DFT results

Calculations on an O atom (bonded to 1 In and 2 Ga; to 2 In and 2 Ga without the defect; 2.99 Å from the defect) at an O vacancy holding two H (charge +2; as one H on metal and a hydroxyl; the missing O was bonded to 1 In, 1 Ga and 2 Zn; nearest metals Zn at 1.8 Å, Zn at 2.0 Å, Ga at 2.2 Å, In at 2.9 Å and Zn at 3.3 Å) in a-In–Ga–Zn–O with cation ratio In:Ga:Zn = 2:1:2 with r2SCAN (remark: not checked against measurements; a learned potential made the glass; without the cell's charged background, about 0.2 eV higher per unit of positive charge; with the core hole its sign may differ) yield an initial-state oxygen 1s core-electron binding energy minus its mean value in the film without defects of -0.05 eV and an initial-state oxygen 1s core-electron binding energy minus that of the same atom without the defect of 0.04 eV.
With r2SCAN, we obtain for an O atom (bonded to 2 Ga and 1 Zn; 2.44 Å from the defect) at interstitial H (charge -1; as H on metal; nearest metals Ga at 1.6 Å, Ga at 1.9 Å, Ga at 2.6 Å, Zn at 2.7 Å and Zn at 3.2 Å) in amorphous Ga-Zn oxide (Ga:Zn = 2:1) (remark: not checked against measurements; a learned potential made the glass; usually not the lowest form at this charge; without the cell's charged background, about 0.2 eV higher per unit of positive charge; with the core hole its sign may differ) an initial-state oxygen 1s core-electron binding energy minus its mean value in the film without defects of 0.29 eV and an initial-state oxygen 1s core-electron binding energy minus that of the same atom without the defect of 0.04 eV.
With r2SCAN, we obtain for an O atom (bonded to 1 In, 1 Ga and 2 Zn; to 1 In, 1 Ga and 1 Zn without the defect; 2.52 Å from the defect) at an O vacancy holding two H (charge +2; as one H on metal and a hydroxyl; the missing O was bonded to 1 Ga and 2 Zn; nearest metals Ga at 2.1 Å, Zn at 2.2 Å, Zn at 2.5 Å, Zn at 3.3 Å and Ga at 3.9 Å) in amorphous InGaZnO4 of low density (5.53 g/cm³) (remark: not checked against measurements; a learned potential made the glass; without the cell's charged background, about 0.2 eV higher per unit of positive charge; with the core hole its sign may differ) an initial-state oxygen 1s core-electron binding energy minus its mean value in the film without defects of 0.85 eV and an initial-state oxygen 1s core-electron binding energy minus that of the same atom without the defect of 0.98 eV.
Calculations on an O atom (bonded to 3 Ga; 3.35 Å from the defect) at an O vacancy (charge +2; the missing O was bonded to 3 Ga; nearest metals Ga at 2.0 Å, Ga at 2.1 Å, Ga at 2.2 Å, Ga at 2.9 Å and Ga at 3.5 Å) in a-In–Ga–Zn–O with cation ratio In:Ga:Zn = 1:4:1 with r2SCAN (remark: not checked against measurements; a learned potential made the glass; includes a lasting rearrangement of the glass; without the cell's charged background, about 0.2 eV higher per unit of positive charge; with the core hole its sign may differ) yield an initial-state oxygen 1s core-electron binding energy minus its mean value in the film without defects of 0.48 eV and an initial-state oxygen 1s core-electron binding energy minus that of the same atom without the defect of 0.28 eV.